Simulation summary

Within PBEsol on rescaled r²SCAN geometries, the point defect F_i in vanadium nitride (VN) [P-6m2] (energetically preferred site, F with 3 V and 6 N neighbors, HF as the F source, H2 released) (remark: not checked against measurements) is found to have a solution energy without ZPE correction of 5.19 eV and a solution energy with zero-point vibrational energy (ZPVE) evaluated at the r2SCAN level of 5.20 eV.
The etch step *AsH + HCl(g) → Cl (on 1 Ga) + *AsH-H (HCl splitting its H-Cl bond; once the site has reacted with 1 HCl) on bare GaAs(110) slab (simulation box with 1.35 nm² in-plane area) was studied in r²SCAN+rVV10, where its change in the slab's outward dipole per simulation cell on going from the unreacted surface to the saddle point equals -0.10 e Å and its change in surface-normal dipole per cell with products adsorbed vs. the pre-reaction surface (outward positive) equals -0.16 e Å.
P on N's site next to interstitial H in wurtzite GaN [P63mc] (net spin 1 μB at charge 0 and 0 μB at charge -1, in a metastable form at charge 0) was studied in HSE06 + one-dimensional multiphonon theory (remark: one charge is never the lowest (negative U); the carrier moves to other atoms on the way, and a lower barrier may exist; other routes probably dominate; such values missed their lab check badly, and real capture can be far faster), where its direct multiphonon hole capture cross-section at 300 K, charge state -1 equals 4e-19 cm², its direct multiphonon hole capture cross-section at 150 K, charge state -1 equals 4.1e-19 cm², its direct multiphonon hole capture cross-section at 450 K, charge state -1 equals 7.4e-19 cm², its Cp (300 K, direct multiphonon capture, defect charge q = -1 before capture) equals 4e-12 cm³/s and its local Arrhenius activation energy of the cross-section for capturing a hole at charge -1, near 300 K equals 0.02 eV.
An ordered monolayer of the silanetriol C10H7F17O3Si (O-H* + R-Si(OH)3 → O-Si(OH)2R* + H2O, R = 1H,1H,2H,2H-perfluorodecyl) on Si(111), with one OH on each top Si atom (grafting density 2.61 molecules/nm², 1 per simulation cell) was studied in rev-vdW-DF2 (remark: this kind of calculation missed its lab check; such changes were mostly too negative; the silanes aren't cross-linked), where its ΔΦ (vacuum level shift, no band bending) equals 0.38 eV.
Within LAK on r²SCAN geometries, an O atom (bonded to 2 Ga and 2 Zn; 3.66 Å from the defect) at an O vacancy (charge +2; the missing O was bonded to 2 Ga and 1 Zn; nearest metals Zn at 2.2 Å, Ga at 2.4 Å, Ga at 2.9 Å, Zn at 3.3 Å and Ga at 3.3 Å) in amorphous gallium zinc oxide with an atomic Ga:Zn ratio of 5:1 (remark: such values missed their lab check; a learned potential made the glass; includes a lasting rearrangement of the glass) is found to have a ¹⁷O quadrupolar coupling constant C_Q of -1.83 MHz.
Ru at the Σ17 (410) symmetric tilt grain boundary ([001] tilt axis) in fcc Cu (most stable solute configuration, Γ = 1/0.79 atoms/nm²) was studied in r²SCAN, where its smallest Ru-Cu spacing around the Ru solute equals 2.63 Å, its net Bader charge of the Ru solute equals -0.02 e, its Hirshfeld magnetic moment on the Ru solute atom equals 1.37 μB and its volume of the Voronoi polyhedron around the Ru solute equals 14.7 Å3.
An O atom (bonded to 1 In, 1 Ga and 2 Zn; 3.62 Å from the defect) at an O vacancy holding one H (charge -1; as H on metal; the missing O was bonded to 1 In and 3 Zn; nearest metals In at 1.6 Å, Zn at 2.0 Å, Zn at 2.0 Å, Zn at 2.2 Å and Zn at 3.1 Å) in amorphous InGaZnO_x (In/Ga/Zn molar ratio 2/1/3) was studied in r²SCAN (remark: such values missed their lab check; a learned potential made the glass; it may ionize in a larger cell; metals trap two of the electrons, and in HSE06 such forms are almost never as stable as charge +1), where its ¹⁷O quadrupolar coupling constant C_Q equals 4.25 MHz and its quadrupolar asymmetry parameter ηQ equals 0.44.
Within r²SCAN+rVV10, a substrate-free ultrathin film of anatase-type TiO2 (parent space group I41/amd, (101) orientation, 6 cation layers) (p(2×1), clean surfaces, 1 Si on Ti sites per 39 Å², dopants one cation layer below the surface) (remark: this method missed its lab check) is found to have a Si segregation energy relative to the slab centre (negative if favourable) of -0.071 eV per Si.
the gas-phase protolysis Pt(CH3)3Cp + PH3 → Pt(CH3)2(PH2)Cp + CH4 was studied in PW6B95-D3(BJ)//ωB97X-D3(BJ) (remark: the same calculation in ωB97M-V missed its lab check on activation energies), where its activation enthalpy ΔH‡ at 298 K for the singlet pathway from isolated reactants equals 168.5 kJ/mol.
SiC [F-43m] (in uniaxial strain normal to (100), lateral lattice held) was studied in r²SCAN (remark: past the first instability in r2SCAN), where its Si-C bond length (most elongated bond of this type) under a tensile strain of 33% equals 2.114 Å, its Si-C bond length (most elongated bond of this type) under a tensile strain of 36% equals 2.136 Å, its Si-C bond length (most elongated bond of this type) under a tensile strain of 39% equals 2.159 Å and its Si-C bond length (most elongated bond of this type) under a tensile strain of 42% equals 2.182 Å.
Within r²SCAN, Mg_In–Mo_In in bixbyite In2O3 (q = +2, In sites with In–O = 2.18 Å (×6) and In–O = 2.13–2.23 Å (×6), respectively) is found to have an atoms-in-molecules (AIM) charge of one indium atom 2.9 Å from the defect's center of 1.93 e, an atoms-in-molecules (AIM) charge of one oxygen atom 3.0 Å from the defect's center of -1.16 e, an O Bader charge averaged over 2 atoms of the type with the lower signed value among 2 types 3.5 Å from the defect center of -1.33 e, a net Bader charge of one oxygen atom located 3.5 Å from the center of the defect, for the higher-valued of 2 kinds of site there of -1.16 e, an atoms-in-molecules (AIM) charge of one indium atom 3.6 Å from the defect's center of 1.93 e and an atoms-in-molecules (AIM) charge of one indium atom 4.0 Å from the defect's center of 1.93 e.
The point defect As_Ge in rutile GeO2 [P42/mnm] (total magnetic moment 1 μB for q = 0 and 0 μB for q = -1) was studied in DD-r²SCAN (remark: one charge is never the lowest (negative U); such barriers missed their lab check, and real ones can be far lower), where its classical barrier to electron trapping by the defect in charge state 0, from configuration-coordinate curves equals 0.01 eV, its Marcus electron-capture barrier, q = 0 equals 0.01 eV, its classical hole trapping barrier from configuration-coordinate potential energy curves, defect charge -1 before capture equals 2.02 eV and its Marcus barrier height for hole trapping at the defect with charge -1 equals 1.75 eV.
Vacancy-mediated migration of Ir in intermetallic ScAl [Pm-3m] (substituting for Sc, as a complex with a vacant Sc site) was studied in RPBE on r²SCAN geometries (remark: the same calculation in r2SCAN missed its lab check; may not be converged with the cell's size), where its activation energy of diffusion at a fixed vacancy concentration equals 1.02 eV.
gaseous CH3OO (name: methylperoxyl radical) was studied in binary-encounter-Bethe (BEB) theory on G0W0 levels//ωB97X-D3(BJ) (remark: not checked against measurements), where its total cross section for ionization by electron impact at 12 eV equals 0.0776 Å², its total cross section for ionization by electron impact at 15 eV equals 0.400 Å², its total cross section for ionization by electron impact at 20 eV equals 1.42 Å², its total cross section for ionization by electron impact at 30 eV equals 3.34 Å², its total cross section for ionization by electron impact at 50 eV equals 5.27 Å² and its total cross section for ionization by electron impact at 70 eV equals 5.92 Å².
Within r²SCAN, Sn-substituted Pca2₁ Hf0.5Zr0.5O2, 6.25% of cation sites (uniform switching through the tetragonal structure, (111) film, ε_biax = 0%, one quasirandom Hf15Zr15Sn2O64 cell) (remark: the same calculation in r2SCAN+rVV10 missed its lab check; real films switch at far lower fields) is found to have an intrinsic Ec from the steepest slope of the path (forward) of 15.1 MV/cm and an intrinsic coercive field for backward switching, from the steepest slope of the energy path of 14.4 MV/cm.
the aqueous cleavage of the Ga-O bond of Ga(OH)2(H2O)-OGa(OH)2(H2O) (a cluster model of Ga2O3) by H2SO4 (3 further explicit waters, etchant at 1 mol/L, its parts already together, a path on which the metal first binds the new group) was studied in ωB97M-V/C-PCM//B3LYP-D4 (remark: this method missed its lab check; the metal has fewer neighbors than in many solids, so may react far more easily than its film; the metal may hold too few waters; ωB97M-V's barriers on metals are below measured ones; forms with a further bridge, which can be much lower, were left out), where its log10 k (Eyring, per bond, k in s⁻¹, 25 °C, 1 M preassociated etchant) equals 1.9.